compound & case & method & result \\
\hline
adsorbate-free Ge-terminated Si(001) surface with 2×1 periodicity & reaction Si2H6(g) → SiH3* + SiH3* (dissociative adsorption; the two halves go to neighbouring atoms of two dimers in one row) at whichever two nearby dimer atoms give the lowest path (bare Ge and bare Ge), in-plane supercell area 2.36 nm² & r2SCAN+rVV10 & length of the new Si-Ge bond in the product (shorter of two) 2.37 Å; length of the new Si-Ge bond in the product (longer of two) 2.39 Å \\
clean Ge(001)-2×1, strained by −3.0% in its plane & reaction SiH3CH3(g) → SiH2CH3* + H* (dissociative adsorption) at the two atoms of one dimer (bare Ge and bare Ge), 2.41 nm² cell & r2SCAN+rVV10 & length of the new Si-Ge bond in the product 2.37 Å; length of the new H-Ge bond in the product 1.54 Å \\